Fe$_3$Co$_2$Pt (P4/mmm, no. 123), (110) surface, 5.9 Å thick layer by r2SCAN -> calculated E$_{gap}$ 0.00 eV
ditantalum pentoxide (Ta$_2$O$_5$) (Cmmm, no. 65), (100) surface, 9.7 Å thick layer by r2SCAN -> calculated E$_{gap}$ 2.77 eV [measured: bulk Ta2O5 (phase not stated): band gap = 3.9 eV]